{"compound": "tetragonal ordered PbZr0.5Ti0.5O3", "space_group": "I4/m, no. 87", "system": "-0.8% biaxial strain parallel to (001)", "method": "GGA-PBEsol", "strain component in the direction normal to (001) [%]": 0.640}
{"compound": "tetragonal BaPbSn2O6", "space_group": "I-42m, no. 121", "system": "+3% biaxial strain parallel to (001)", "method": "GGA-PBE", "strain component in the direction normal to (001) [%]": -2.077}
{"compound": "tetragonal Na2La2Ti3O10", "space_group": "I4/mmm, no. 139", "system": "+3% biaxial strain parallel to (001)", "method": "GGA-PBEsol", "strain component in the direction normal to (001) [%]": -2.569}
{"compound": "tetragonal Ba2RuNbO6", "space_group": "P4/mmm, no. 123", "system": "+1% biaxial strain parallel to (001)", "method": "GGA-PBE", "strain component in the direction normal to (001) [%]": -0.521}
{"compound": "tetragonal Fe6CoPt", "space_group": "P4/mmm, no. 123", "system": "+2% biaxial strain parallel to (001)", "method": "GGA-PBEsol", "strain component in the direction normal to (001) [%]": -2.576}
{"compound": "tetragonal Sr2ZrRuO6", "space_group": "I4/m, no. 87", "system": "+3% biaxial strain parallel to (001)", "method": "r²SCAN", "strain component in the direction normal to (001) [%]": -1.798}
{"compound": "TiTaNbC3", "space_group": "I4mm", "system": "+1.6% biaxial strain in the (001) plane", "method": "r²SCAN", "strain component in the direction normal to (001) [%]": -0.651}
{"compound": "CuAl2-type Mo2B", "system": "+1% biaxial strain parallel to (001)", "method": "r²SCAN", "strain component in the direction normal to (001) [%]": -0.827}
{"compound": "α-cristobalite GeO2", "space_group": "P41212, no. 92", "system": "-1.2% biaxial strain parallel to (001)", "method": "GGA-PBEsol", "strain component in the direction normal to (001) [%]": 0.572}
{"compound": "tetragonal Cu2CdSnTe4", "space_group": "I-42m, no. 121", "system": "-1.2% biaxial strain parallel to (001)", "method": "GGA-PBEsol", "strain component in the direction normal to (001) [%]": 1.464}
{"compound": "tetragonal VNbCN", "space_group": "P4/mmm, no. 123", "system": "+2.4% biaxial strain parallel to (001)", "method": "GGA-PBEsol", "strain component in the direction normal to (001) [%]": -1.002}
{"compound": "Mo5Ge3", "space_group": "I4/mcm", "system": "-0.8% biaxial strain in the (001) plane", "method": "GGA-PBE", "strain component in the direction normal to (001) [%]": 0.636}
{"compound": "TaVRu2", "space_group": "P4/mmm", "system": "-0.75% biaxial strain in the (001) plane", "method": "r²SCAN", "strain component in the direction normal to (001) [%]": 0.902}
{"compound": "H4Pb2CuO4Cl2", "space_group": "P4mm", "system": "+2% biaxial strain in the (001) plane", "method": "GGA-PBEsol", "strain component in the direction normal to (001) [%]": -1.456}
{"compound": "tetragonal CoNiCu2", "space_group": "P4mm, no. 99", "system": "-1.2% biaxial strain parallel to (001)", "method": "DFT-LDA", "strain component in the direction normal to (001) [%]": 1.560}
{"compound": "tetragonal Cs2AuF4", "space_group": "I4/mmm, no. 139", "system": "-1.2% biaxial strain parallel to (001)", "method": "GGA-PBEsol", "strain component in the direction normal to (001) [%]": 0.964}
{"compound": "tetragonal Ag2PbSnTe4", "space_group": "I-4, no. 82", "system": "-0.8% biaxial strain parallel to (001)", "method": "GGA-PBEsol", "strain component in the direction normal to (001) [%]": 1.157}
{"compound": "tetragonal ordered Sr0.5Ca0.5RuO3", "space_group": "I-42m, no. 121", "system": "-1.6% biaxial strain parallel to (001)", "method": "r²SCAN", "strain component in the direction normal to (001) [%]": 1.243}
{"compound": "tetragonal AlAsO4", "space_group": "I-4, no. 82", "system": "-1.6% biaxial strain parallel to (001)", "method": "GGA-PBEsol", "strain component in the direction normal to (001) [%]": 1.142}
{"compound": "tetragonal KNi2Se2", "space_group": "I4/mmm, no. 139", "system": "+0.8% biaxial strain parallel to (001)", "method": "GGA-PBEsol", "strain component in the direction normal to (001) [%]": -1.155}
{"compound": "tetragonal MgAg2SiS4", "space_group": "I-4, no. 82", "system": "+3% biaxial strain parallel to (001)", "method": "GGA-PBEsol", "strain component in the direction normal to (001) [%]": -4.445}
{"compound": "L10 PtPd", "space_group": "P4/mmm", "system": "-0.75% biaxial strain in the (001) plane", "method": "GGA-PBE", "strain component in the direction normal to (001) [%]": 1.048}
{"compound": "tetragonal K2SbNbO6", "space_group": "P4/mmm, no. 123", "system": "-0.8% biaxial strain parallel to (001)", "method": "GGA-PBEsol", "strain component in the direction normal to (001) [%]": 0.279}
{"compound": "tetragonal ordered PbS0.2Te0.8", "space_group": "I4/mmm, no. 139", "system": "+2% biaxial strain parallel to (001)", "method": "GGA-PBEsol", "strain component in the direction normal to (001) [%]": -0.227}
{"compound": "tetragonal Ag6InSi", "space_group": "P4/mmm, no. 123", "system": "+0.5% biaxial strain parallel to (001)", "method": "r²SCAN", "strain component in the direction normal to (001) [%]": -0.684}
{"compound": "LaScIn6", "space_group": "P4/mmm", "system": "+1.2% biaxial strain in the (001) plane", "method": "GGA-PBEsol", "strain component in the direction normal to (001) [%]": -0.878}
{"compound": "tetragonal ordered NaTa0.5Nb0.5O3", "space_group": "P4/mmm, no. 123", "system": "-1% biaxial strain parallel to (001)", "method": "GGA-PBE", "strain component in the direction normal to (001) [%]": 0.342}
{"compound": "In2PAs", "space_group": "P-4m2", "system": "+0.75% biaxial strain in the (001) plane", "method": "GGA-PBEsol", "strain component in the direction normal to (001) [%]": -0.840}
{"compound": "tetragonal ordered Hf0.5Zr0.5N", "space_group": "P4/mmm, no. 123", "system": "-3% biaxial strain parallel to (001)", "method": "GGA-PBEsol", "strain component in the direction normal to (001) [%]": 1.303}
{"compound": "tetragonal ScCu2", "space_group": "I4/mmm, no. 139", "system": "+1.6% biaxial strain parallel to (001)", "method": "GGA-PBE", "strain component in the direction normal to (001) [%]": -1.366}
{"compound": "tetragonal Pb2AlNbO6", "space_group": "P4/mmm, no. 123", "system": "+1.5% biaxial strain parallel to (001)", "method": "DFT-LDA", "strain component in the direction normal to (001) [%]": -1.112}
{"compound": "tetragonal BaCu3Ga4", "space_group": "P4/mmm, no. 123", "system": "+1% biaxial strain parallel to (001)", "method": "GGA-PBE", "strain component in the direction normal to (001) [%]": -0.913}